Simulation summary

DFT (r2SCAN) run on monoclinic Sc2Ga3Si2 (#12) finished: Bader partial charge averaged over Sc sites = 1.46 e, Bader partial charge averaged over Ga sites = -0.30 e, Bader partial charge averaged over Si sites = -1.02 e
DFT (r2SCAN) run on Ti3Si (Pm-3m) finished: Bader partial charge averaged over Ti sites = 0.67 e, Bader partial charge averaged over Si sites = -2.00 e
DFT (r2SCAN) run on RbPaO3 (Pm-3m) finished: Bader partial charge averaged over Rb sites = 0.84 e, Bader partial charge averaged over Pa sites = 2.96 e, Bader partial charge averaged over O sites = -1.27 e
DFT (r2SCAN) run on tetragonal Y2AuIn (#123) finished: Bader partial charge averaged over Y sites = 1.61 e, Bader partial charge averaged over Au sites = -1.82 e, Bader partial charge averaged over In sites = -1.39 e
DFT (r2SCAN) run on hexagonal Sc3CoAl3Si2 (#189) finished: Bader partial charge averaged over Sc sites = 1.50 e, Bader partial charge averaged over Co sites = -3.38 e, Bader partial charge averaged over Al sites = 1.31 e, Bader partial charge averaged over Si sites = -2.53 e
r²SCAN+U+rVV10 run on Ti2I2BrCl (Pmn21) finished: Bader partial charge averaged over Ti sites = 1.43 e, Bader partial charge averaged over I sites = -0.67 e, Bader partial charge averaged over Br sites = -0.74 e, Bader partial charge averaged over Cl sites = -0.79 e
DFT (r2SCAN) run on tetragonal Ca2PtCu4Ge3 (#115) finished: Bader partial charge averaged over Ca sites = 1.42 e, Bader partial charge averaged over Pt sites = -0.92 e, Bader partial charge averaged over Cu sites = -0.18 e, Bader partial charge averaged over Ge sites = -0.40 e
r²SCAN+rVV10 run on C17H13AgClN3O4S (P-1) finished: Bader partial charge averaged over Ag sites = 0.62 e, Bader partial charge averaged over C sites = 0.21 e, Bader partial charge averaged over O sites = -1.33 e, Bader partial charge averaged over N sites = -1.36 e, Bader partial charge averaged over H sites = 0.17 e, Bader partial charge averaged over S sites = 3.23 e
r²SCAN+rVV10 run on triclinic C11H16N3O8P (#2) finished: Bader partial charge averaged over C sites = -0.05 e, Bader partial charge averaged over H sites = 0.13 e, Bader partial charge averaged over P sites = 2.83 e, Bader partial charge averaged over O sites = -0.68 e, Bader partial charge averaged over N sites = 0.33 e
r²SCAN+rVV10 run on tetragonal C8F8 (#88) finished: Bader partial charge averaged over C sites = 0.67 e, Bader partial charge averaged over F sites = -0.67 e
r²SCAN+U run on triclinic manganese(III) fluoride (#2) finished: Bader partial charge averaged over Mn sites = 2.09 e, Bader partial charge averaged over F sites = -0.70 e
DFT (r2SCAN) run on trigonal ordered Sr0.5Ca0.5GaAl (#164) finished: Bader partial charge averaged over Sr sites = 1.37 e, Bader partial charge averaged over Ca sites = 1.40 e, Bader partial charge averaged over Ga sites = -2.09 e, Bader partial charge averaged over Al sites = 0.71 e
r²SCAN+rVV10 run on monoclinic C14H11O4Rb (#15) finished: Bader partial charge averaged over Rb sites = 0.91 e, Bader partial charge averaged over H sites = 0.12 e, Bader partial charge averaged over C sites = 0.21 e, Bader partial charge averaged over O sites = -1.27 e
DFT (r2SCAN) run on tetragonal CaAgBiF6 (#102) finished: Bader partial charge averaged over Ag sites = 0.80 e, Bader partial charge averaged over Ca sites = 1.69 e, Bader partial charge averaged over Bi sites = 2.26 e, Bader partial charge averaged over F sites = -0.79 e
r²SCAN+rVV10 run on triclinic (O2)RhF6 (#2) finished: Bader partial charge averaged over Rh sites = 2.41 e, Bader partial charge averaged over O sites = 0.16 e, Bader partial charge averaged over F sites = -0.46 e
r²SCAN+rVV10 run on triclinic GeTeSe (#1) finished: Bader partial charge averaged over Ge sites = 0.68 e, Bader partial charge averaged over Te sites = -0.15 e, Bader partial charge averaged over Se sites = -0.53 e